First-principles data

compound	space group	system	theory	ionisation energy [eV]
tetragonal Cs2NbSeCl5	I4mm, #107	(100) face, film 14.6 angstroms in thickness	DFT (LDA)	6.4
tetragonal ordered Cs0.2Rb0.8Br	I4/mmm, #139	(100) face, film 9.8 angstroms in thickness	DFT-r2SCAN	5.6